Computed values

FeB-type lanthanum monosilicide, neutral La vacancy (V_La), Si-rich environment, 32 atoms per supercell; DFT-LDA (remark: doubtful: it includes the strain energy of another functional's geometry); defect formation enthalpy ΔH_f 1.9 eV
Mg4PbCaS6O24 (#147); HSE; calculated E_g 6.6 eV
SnSi7 (Pm), neutral Si-on-Sn antisite, under -1% of biaxial strain in the (001) plane ({10-10} on the underlying hexagonal axes), 32-atom cell, Sn-rich; GGA-PBEsol; defect formation enthalpy ΔH_f -0.7 eV
(010)-oriented ordered Ga0.5Al0.5As surface (#26), 20.8 Å thick film; GGA-PBEsol; surface energy 0.7 J/m2
ordered Al0.25Ga0.75P (#215); MS2; enthalpy of formation -0.5 eV atom⁻¹
tungsten hemiboride (#140), vanadium on the W site, 1-in-16 replacement; r²SCAN+SOC (remark: doubtful: it includes the strain energy of another functional's geometry); ΔE_sub -0.8 eV
PdPtSi2 (#31), neutral Si vacancy (V_Si) (site 2 of 2), 32-atom cell, μ_i = μ_i(pure element); SevenNet-l3i5 (machine-learned potential); defect formation enthalpy ΔH_f 0.7 eV
IrCo (C2/m), (001) surface, 4.3 Å film; MACE-MPA-0 (machine-learned potential); surface energy 2.7 J/m2
normal spinel magnesium aluminium oxide; HSE06+D3(BJ); calculated E_g 7.0 eV
V3B4 (#71); r²SCAN; density of states within about 0.2 eV of the Fermi energy 0.377 states/eV per atom
(100)-oriented orthorhombic magnesium germanium nitride surface (#33), 8.2 Å thick film; HSE06@PBE; E_vac − E_CBM 3.1 eV
SnGeTeSe, freestanding sheet; GGA-PBEsol; enthalpy of formation -0.1 eV atom⁻¹
Hf3ZrO8 (I-42m), neutral O vacancy (10-fold site), 24-atom cell; HSE06@PBE; calculated maximum bandgap in the neighbourhood of the Fermi energy 3.405 eV; calculated E_LUMO − E_HOMO 1.925 eV
AlMoB MAB phase, neutral Mo-on-Al antisite (Mo_Al), 30-site supercell; r²SCAN (remark: doubtful: the result may have an error that comes from the set-up or the analysis); average displacement of first-nearest-neighbor atoms away from the defect site 0.033 angstrom
ordered NiGe0.5Si0.5 (#31); GGA-PBE (remark: doubtful: it includes the strain energy of another functional's geometry); enthalpy of formation -0.4 eV atom⁻¹
Ti2InN3 (P-3m1); GGA-PBEsol; enthalpy of formation -1.1 eV atom⁻¹